First-principles data

formula  space group  method  remark  ΔE_mix vs. Imm2 Pb3C2Ge and Imm2 Sn3C2Ge [meV per atom]
SnPb5C4Ge2  P1  rev-vdW-DF2  doubtful: it includes the strain energy of another functional's geometry  1.098
Sn3Pb3C4Ge2  Cm  rev-vdW-DF2  doubtful: it includes the strain energy of another functional's geometry  2.618